DFT results

the (1 0 0) Si<sub>2</sub>CGe surface [Pmn2<sub>1</sub>, #31] (10.1 Å thick) was studied in DFT (PBEsol), where its electron affinity (EA) equals 4.56 eV. A neutral Cu monovacancy (VCu) (5-fold site) in SrCu<sub>2</sub>Sb<sub>2</sub> [P4/nmm, #129] (30-atom supercell) was studied in DFT (PBE), where its average DOS within approximately ±0.4 eV of the Fermi level equals 0.331 states/eV per atom. Within PBEsol+D3(BJ), a sheet of H<sub>4</sub>MgCdO<sub>4</sub> [C2/m, #12] (layer count 1) is found to have a CBM effective mass of 0.46 m₀. Within DFT (PBE), Ta on the Mo site (TaMo) in a sheet of WMoTe<sub>4</sub> (16.7% Ta doping) (remark: doubtful: the average over energy may be far from the value at the Fermi level itself, and can even change the other way) is found to have an average DOS within approximately ±0.4 eV of the Fermi level of 0.273 states/eV per atom. Within PET-MAD-S 1.6 (machine-learned potential), Ba<sub>4</sub>Mg<sub>2</sub>In<sub>2</sub>Si<sub>3</sub>Ge [Fmm2, #42] is found to have a formation enthalpy of -0.49 eV/atom. the (1 0 0) CrMn<sub>2</sub>Se<sub>3</sub> surface [Immm, #71] (3.7 Å thick) was studied in DFT (PBEsol), where its total magnetic moment per atom equals 2.26 μB/atom. the (1 1 1) vacancy-ordered double perovskite Rb<sub>2</sub>SnBr<sub>6</sub> surface (18.4 Å thick) was studied in DFT (PBEsol), where its surface energy γ equals 0.06 J/m^2. Within DFT (LDA), Ge on the Ga site (GeGa) (site 3 of 6) in Ga<sub>3</sub>N<sub>2</sub>P [P3m1, #156] (1 out of 18) is found to have an average DOS within approximately ±0.4 eV of the Fermi level of 0.111 states/eV per atom. A sheet of CaPb<sub>3</sub>I<sub>8</sub> [P-3m1, #164] (layer count 1) was studied in HSE06@PBE, where its theoretical E<sub>g</sub> equals 3.46 eV. Sn on the Sb site (SnSb) in a sheet of BiSbSeTe<sub>2</sub> (1 out of 4) was studied in BLYP+D3 (remark: doubtful), where its electron work function equals 4.56 eV. Within PBE+D3, a (10-10) film of ZnTe (approximately 11 Å thick, with S on the outermost Te sites) is found to have an electron affinity (EA) of 4.28 eV. Within DFT (r2SCAN), a (110) film of CdTe (~12 Å thick) is found to have an ionisation energy of 5.55 eV. the (11-20) MnTiSb<sub>2</sub> surface [P-3m1, #164] (8.0 Å thick) was studied in DFT (LDA), where its electron work function equals 4.65 eV. the (11-20) In<sub>2</sub>PSb surface [P3m1, #156] (6.6 Å thick) was studied in r2SCAN+rVV10 (remark: doubtful: it includes the strain energy of another functional's geometry), where its surface energy γ equals 0.56 J/m^2. A neutral Sb-on-As antisite (site 1 of 3) in In5PAs3Sb [Cm] (30-atom cell) was studied in DFT (PBEsol), where its theoretical HOMO-LUMO gap equals 0.000 eV. Within HSE03, a (110) film of InAs (approximately 9 Å thick, with N on the outermost As sites) (remark: doubtful: the gap is so narrow that the bands may be crossed or inverted) is found to have a theoretical E<sub>g</sub>^dir of 0.098 eV. MoPAs [Cmc2<sub>1</sub>, #36] was studied in DFT (r2SCAN) (remark: doubtful: it includes the strain energy of another functional's geometry), where its formation enthalpy equals -0.43 eV/atom. A neutral S monovacancy (VS) (site 1 of 2) in Ga<sub>8</sub>Te<sub>3</sub>Se<sub>3</sub>S<sub>2</sub> [Pm, #6] (32-atom supercell) was studied in PBE+D3(BJ), where its theoretical largest gap near E<sub>F</sub> equals 0.521 eV and its theoretical HOMO-LUMO gap equals 0.521 eV. Ti<sub>4</sub>TaMo<sub>2</sub>Al<sub>9</sub> [Pmmm, #47] was studied in r2SCAN+rVV10, where its average DOS within approximately ±0.4 eV of the Fermi level equals 0.553 states/eV per atom. V<sub>2</sub>TaMoC<sub>4</sub> [C2/m, #12] was studied in DFT (PBEsol), where its lattice parameter a equals 9.943 Å, its lattice parameter b equals 3.011 Å, its length of lattice vector c equals 5.254 Å, its ρ equals 9.149 g/cm^3, its mean distance to the closest neighbouring atom equals 2.081 Å and its β (conventional cell) equals 99.92 degrees. Within PW91, NiO [R-3m] is found to have a largest atomic spin magnetic moment of 1.327 μ_B. Measurements on NiO (R-3m) find an ordered moment of 2 μB (rhombohedral, for Ni, neutron diffraction). CdZnSiS<sub>4</sub> [Imma, #74] was studied in PET-MAD-S 1.6+D3(BJ) (machine-learned potential), where its formation enthalpy equals -0.73 eV/atom. S on the N site (SN) in In<sub>2</sub>NSb [P-4m2, #115] (1 out of 8) was studied in DFT (PBEsol), where its energy of substitution equals -1.70 eV. Within PBE+D3(BJ), a sheet of ScSbSTe<sub>2</sub> [R3m, #160] (layer count 1) is found to have a formation enthalpy of -0.72 eV/atom. A sheet of WMoSe4 [Pmma] (2 layers) was studied in rev-vdW-DF2, where its electron affinity (EA) equals 4.13 eV. Within DFT (r2SCAN), S on the P site (SP) (site 3 of 3) in In<sub>8</sub>N<sub>5</sub>P<sub>3</sub> [P3m1, #156] (11.1% S doping) is found to have a theoretical HOMO-LUMO gap of 0.000 eV. Within DFT (PBEsol), In<sub>4</sub>GaP<sub>3</sub>As<sub>2</sub> [Cm, #8] is found to have a lattice parameter a of 7.198 Å, a lattice parameter b of 4.156 Å and a length of lattice vector c of 17.18 Å. Within DFT (PBE), the (1 1 0) CdZnSb<sub>4</sub> surface [F222, #22] (4.6 Å thick) is found to have a theoretical E<sub>g</sub> of 0.25 eV. Within DFT (PBEsol), the (100) surface of RbKS3 [Cmc21] (14.7 Å film) is found to have an ionisation energy of 4.64 eV. Within r2SCAN+D4, Ca<sub>3</sub>MgF<sub>8</sub> [Pm-3m, #221] (remark: doubtful: it includes the strain energy of another functional's geometry) is found to have a formation enthalpy of -4.11 eV/atom. Within rev-vdW-DF2, a sheet of Fe<sub>2</sub>SeTe [P4mm, #99] (2 ML) is found to have a total magnetic moment per atom of 0.89 μB/atom. the (11-20) SnGeSi<sub>4</sub> surface [P3m1, #156] (4.0 Å slab, dangling bonds saturated with H) was studied in DFT (PBE), where its ionisation energy equals 5.08 eV.